Calculated properties

In$_5$Sn$_2$Bi$_4$ (001) in No. 10, 11.0 Å film by HSE06 => calculated energy gap 0.00 eV
BaNiGe, (001) film, about 8 Å thick (on the ordered crystal's own axes) by LDA => calculated energy gap 0.00 eV
Sr$_2$ScAg$_4$Ge$_3$ in No. 115 by HISS => calculated energy gap 0.00 eV
Ti$_4$SbN$_2$S in No. 187 by HSE06 => calculated energy gap 0.00 eV